First-principles data

r2SCAN+rVV10 run on α-cristobalite SiO2(101) with 4.9 single silanols per nm², band of the O-H stretch of hydrogen-bonded OH bonded to Si (the higher in wavenumber of 2 such; one mode per cell) at the reacting site after the step O-H* + SiMe3(OMe) → O-SiMe2(OMe)* + CH4, 1.6 nm² cell (remark: such values missed their lab check in r2SCAN+rVV10; the product may have lower forms; rough for a hydrogen-bonded group) finished: anharmonic wavenumber (Morse estimate) = 3330 cm-1